We ran AM05 on the Ag-Cu compound AgCu in P3m1, No. 156 (biaxially strained by -1.5% in the (11-20) plane) and found that its density of states within about 0.2 eV of the Fermi energy is 0.287 states/eV per atom and its ⟨vF⟩ is 11.11 10⁵ m/s.
Experiment gives Fe0.5Ni0.5 (alloy, Fm-3m) an ordered moment of 2.6 μB (for Fe, neutron diffraction and magnetometry). We ran DFT (LDA) on the Ni-Fe compound NiFe in Pm-3m, No. 221 and found that its density of states within about 0.2 eV of the Fermi energy is 1.568 states/eV per atom, its ⟨vF⟩ is 2.348 10⁵ m/s, its spin polarisation of the electronic states near the Fermi level is -83.50 % and its highest spin magnetic moment among all atomic sites is 2.520 μ_B.
We ran DFT-PBE on ZrMoN2 in R-3m and found that its density of states within about 0.2 eV of the Fermi energy is 0.532 states/eV per atom and its ⟨vF⟩ is 4.809 10⁵ m/s.
When WNbCSi in R3m (+3.6% biaxial strain in the (0001) plane, other dimensions held) is calculated with DFT-PBE, the density of states within about 0.2 eV of the Fermi energy is 0.780 states/eV per atom, the ⟨vF⟩ is 3.736 10⁵ m/s, the E(ε) − E(0) is 44.12 meV atom⁻¹ and the average in-plane normal stress (+ tensile, − compressive) is 13.29 GPa.
When face-centered cubic niobium is calculated with DFT-PBEsol, the density of states within about 0.2 eV of the Fermi energy is 1.535 states/eV per atom.
We ran PW91 on the Au-Ni-Sn compound Au2NiSn in F-43m, No. 216 and found that its density of states within about 0.2 eV of the Fermi energy is 0.534 states/eV per atom and its ⟨vF⟩ is 6.490 10⁵ m/s.
We ran DFT-PBEsol on C15 HfV2 in Fd-3m, No. 227 and found that its density of states within about 0.2 eV of the Fermi energy is 2.194 states/eV per atom.
When Al2CoCu in P4/mmm is calculated with DFT (LDA), the density of states within about 0.2 eV of the Fermi energy is 0.481 states/eV per atom and the ⟨vF⟩ is 4.462 10⁵ m/s.
We ran DFT-PBEsol on the titanium vanadium molybdenum nitride TiVMoN3 in P3m1, No. 156 and found that its density of states within about 0.2 eV of the Fermi energy is 0.525 states/eV per atom.
When the titanium tungsten tantalum silicide TiW2TaSi4 in Pmm2, No. 25 is calculated with MS2, the density of states within about 0.2 eV of the Fermi energy is 0.433 states/eV per atom.
We ran SCAN on the tungsten niobium sulfide WNbS4 in P-6m2, No. 187 (using the WReS4 cell parameters) and found that its density of states within about 0.2 eV of the Fermi energy is 0.395 states/eV per atom.
When VW2SiGe5 in Cm, No. 8 is calculated with r²SCAN+SOC, the density of states within about 0.2 eV of the Fermi energy is 0.328 states/eV per atom.
We ran DFT-PBEsol on ordered TiAl0.5Ga0.5O3 in R3, No. 146 (biaxially strained by +1.5% in the (0001) plane) and found that its density of states within about 0.2 eV of the Fermi energy is 0.498 states/eV per atom, its spin polarisation of the electronic states near the Fermi level is 99.85 %, its highest spin magnetic moment among all atomic sites is 0.874 μ_B, its E(ε) − E(0) is 4.636 meV atom⁻¹ and its average in-plane normal stress (+ tensile, − compressive) is 5.287 GPa.
We ran DFT-PBE on TaMoIr3Co3 in Amm2 (+0.75% biaxial strain in the (010) plane) and found that its density of states within about 0.2 eV of the Fermi energy is 0.729 states/eV per atom.
We ran TPSS on ruthenium tetraboride in Pnnm, No. 58 and found that its density of states within about 0.2 eV of the Fermi energy is 0.238 states/eV per atom.
When B2 nickel monoaluminide in Pm-3m, No. 221 (-0.8% [001] uniaxial strain) is calculated with DFT-PBE, the density of states within about 0.2 eV of the Fermi energy is 0.420 states/eV per atom, the ⟨vF⟩ is 7.333 10⁵ m/s, the E(ε) − E(0) is 0.174 meV atom⁻¹ and the uniaxial stress (tension positive) is -0.661 GPa.